Calculated properties

Q: What does hybrid DFT (HSE06) give for Sc$_6$IrCo$_5$ in Cmmm?
A: The density of states within about 0.4 eV of the Fermi level is 0.308 states/eV per atom, the spin polarisation near the Fermi level is -2.67 % and the largest spin moment on one atom is 1.351 μB.

Task: estimate the DFT-PBEsol result for TiPt$_2$ in I4$_1$/amd.
Answer: density of states within about 0.4 eV of the Fermi level 0.936 states/eV per atom

Task: estimate the DFT (r2SCAN) result for Al$_4$Zr$_2$C$_5$ in R$\bar{3}$m (+0.75% equibiaxial strain in (10$\bar{1}$0)).
Answer: density of states within about 0.4 eV of the Fermi level 0.152 states/eV per atom, energy relative to the unstrained cell 1.717 meV/atom and mean in-plane stress, positive in tension 3.089 GPa

Q: What does DFT (r2SCAN) give for NbMn$_8$Ru$_3$ in P3m1?
A: The density of states within about 0.4 eV of the Fermi level is 1.072 states/eV per atom.

Q: What does DFT (r2SCAN) give for magnetite (ferroferric oxide) (applied [110]–[001] shear of +4.5%) (remark: doubtful: the cells may be in different spin or electronic states, so their differences needn't come from the stated change)?
A: The density of states within about 0.4 eV of the Fermi level is 0.356 states/eV per atom, the spin polarisation near the Fermi level is -75.19 % and the energy relative to the unstrained cell is -0.595 meV/atom.

Q: What does DFT (r2SCAN) give for NiPtAg$_{12}$ in P$\bar{1}$?
A: The density of states within about 0.4 eV of the Fermi level is 0.413 states/eV per atom.

Q: What does DFT-PBEsol give for V$_9$Se$_8$ in P1?
A: The density of states within about 0.4 eV of the Fermi level is 0.643 states/eV per atom.

Task: estimate the hybrid DFT (HSE06) result for CoPt$_4$Ge$_3$ in I4/mmm (fixed CoPt$_4$Cu$_3$ cell).
Answer: density of states within about 0.4 eV of the Fermi level 0.462 states/eV per atom and largest spin moment on one atom 2.179 μB